{"formula": "Mo1 Zn5", "sg": "Cmmm, No. 65", "xc": "r2SCAN+DMFT at 600 K with a fixed double counting", "smaller of the magnetic-ion shares of the valence and conduction band edge states in DMFT, taken as 0 when no gap exists or a wide band sets it [%]": 0.00}
{"formula": "Ge1 Mn2 Si1 Y1", "sg": "I4mm, No. 107", "xc": "DFT (r2SCAN)", "rigidity modulus [GPa]": 60, "E-modulus [GPa]": 147}
{"formula": "Mo1 O5 Zn2", "sg": "P212121, No. 19", "xc": "DFT (r2SCAN)", "V/N [Å3/atom]": 13.7}
{"formula": "Mg2 S5 V3", "sg": "P-6m2, No. 187", "xc": "PBEsol+DMFT at 600 K, paramagnetic", "maximum instantaneous local moment along a single axis (DMFT) [μ_B]": 3.03, "maximum single-axis long-lived local moment of the paramagnetic phase from DMFT [μ_B]": 2.89, "E_g (DMFT, paramagnetic) [eV]": 0.8}
{"formula": "Fe1 Sb6 Ti5 (10-10)", "sg": "P-3m1, No. 164", "xc": "DFT (r2SCAN)", "vacuum work function [eV]": 4.64}
{"formula": "B24 C1 Si1", "sg": "P-4n2, No. 118", "xc": "DFT (r2SCAN)", "volumetric mass density [g/cm^3]": 2.54, "decomposition energy (negative if stable) [meV atom⁻¹]": 0, "atomisation energy per atom [eV/atom]": 6.23}
{"formula": "Bi1 O6 Pa1 Th1", "sg": "Imm2, No. 44", "case": "wavelength: 589", "xc": "hybrid DFT (HSE06)", "HSE06 refractive index at 589 nm": 2.29, "HSE06 birefringence at 589 nm": 0.040}
{"formula": "Cu1 Mo1 O4", "sg": "Pnma, No. 62", "xc": "r2SCAN+U+rVV10", "rigidity modulus [GPa]": 21, "E-modulus [GPa]": 56}
{"formula": "Mn1 Sb2 Zn1", "sg": "P21/c, No. 14", "xc": "r2SCAN+rVV10", "heat of formation [eV/atom]": -0.03}
{"formula": "C1 O4 Ti1", "sg": "P-1, No. 2", "xc": "r2SCAN+rVV10", "heat of formation [eV/atom]": -2.35}
{"formula": "In1 Mo3 N5", "sg": "Pmm2, No. 25", "xc": "DFT (r2SCAN)", "magnetization M [Bohr magnetons per atom]": 0.00}
{"formula": "Fe2 Rh1", "sg": "P-3m1, No. 164", "xc": "DFT (r2SCAN)", "volumetric mass density [g/cm^3]": 9.22, "decomposition energy (negative if stable) [meV atom⁻¹]": 2, "atomisation energy per atom [eV/atom]": 5.12, "DOS at E_F [per eV per atom]": 0.22}
{"formula": "Ga1 O1", "sg": "Pbca, No. 61", "xc": "r2SCAN+rVV10", "V/N [Å3/atom]": 14.1}
{"formula": "Fe1 Ga6 Li1 Rh4", "sg": "C2/m, No. 12", "case": "double counting: fixed, bands: pbesol, kelvin: 600", "xc": "PBEsol+DMFT at 600 K with a fixed double counting, paramagnetic", "DMFT-calculated electronic gap of the paramagnet [eV]": 0.0, "correlation-induced mass enhancement calculated with DMFT": 1.70, "γ_DMFT per f.u. [mJ/(mol K²)]": 19.9, "maximum single-axis long-lived local moment of the paramagnetic phase from DMFT [μ_B]": 0.99, "maximum instantaneous local moment along a single axis (DMFT) [μ_B]": 1.95}
{"formula": "F2 Na1 O2 Ru1", "sg": "P-421m, No. 113", "xc": "DFT (r2SCAN)", "V/N [Å3/atom]": 12.2}
{"formula": "TiCr2Ir3", "sg": "P4/mmm", "xc": "DFT (r2SCAN)", "V/N [Å3/atom]": 14.2}